Sn2Se2S [No. 6]; MACE-MPA-0 (machine-learned potential) (remark: doubtful: it includes the strain energy of another functional's geometry); alloy formation enthalpy from the R-3m parent compounds Sn2Se3 and Sn2S3 2.325 meV/atom